Crystal & Symmetry & Functional & Calculated E_gap [eV] \\
\hline
monoclinic SrCaLaBiO₆ & #7 & DD-r2SCANH with spin-orbit coupling & 4.91 \\